Calculated properties

BiPbK in Imm2, (101) facet / RPBE (remark: relaxed again to a volume 12% larger than its try's) / adsorption energy of CO calculated with the RPBE functional -0.13 eV / adsorption energy of COOH calculated with the RPBE functional -0.10 eV / RPBE adsorption energy difference (CO minus COOH) -0.03 eV
Cs5Bi4 in C2/m / r2SCAN+rVV10 / ΔE_f -0.55 eV atom⁻¹
AlYO₃ in P6₃cm / HSE / calculated E_g (direct) 5.71 eV / calculated SOC-corrected band gap 5.71 eV / density 4.69 g/cm³ / energy above the convex hull of competing phases 92 meV per atom; vs experiment: AlYO3 (GdFeO3 type, Pnma): density = 5.36 g/cm³
Nb₂La₃N₆ in I4/mmm, (001) facet / the study of adsorption in HSE06+D4 (starting from r2SCAN's structures) / ΔE_Cl* (HSE06+D4) -2.83 eV